Computed values

La-doped ferroelectric HfO2 (Pca21, 6.25% cation substitution, 1.56% of O sites vacant for charge compensation) with dopants filling adjacent (001) cation planes one after another (Hf30La2O63 cell, zero applied stress, homogeneous P reversal with polar → spacer and spacer → polar layer transformation) was studied in r2SCAN+rVV10, where its mean travel of the anions relative to the cations equals 0.544 Å and its effective charge of an anion over its travel equals -1.94 e. polar orthorhombic HfO2 (Pca21) with clustered Ce dopants on 12.5% of the cation sites (Hf28Ce4O64 simulation cell under stress-free conditions, homogeneous 180° switching through the Pbcm structure with oxygen crossing the metal-atom planes) was studied in r2SCAN+rVV10, where its mean travel of the anions relative to the cations equals 0.743 Å and its effective charge of an anion over its travel equals -2.05 e. Within r2SCAN+rVV10, polar orthorhombic (Pca21) Hf0.5Zr0.5O2 with Gd on 6.25% of the cation sites and compensating vacancies on 1.56% of the O sites ((111) film at -1% biaxial strain, one quasi-random Hf15Zr15Gd2O63 cell, uniform polarization reversal with oxygen crossing the cation planes, through Pbcm) is found to have a mean travel of the anions relative to the cations of 0.684 Å and an effective charge of an anion over its travel of -2.02 e. polar orthorhombic (Pca21) Hf0.5Zr0.5O2 with La on 6.25% of the cation sites and compensating vacancies on 1.56% of the O sites ((111) film at -3% biaxial strain, one quasi-random Hf15Zr15La2O63 cell, uniform polarization reversal with oxygen crossing the cation planes, through Pbcm) was studied in r2SCAN+rVV10, where its mean travel of the anions relative to the cations equals 0.645 Å and its effective charge of an anion over its travel equals -2.03 e.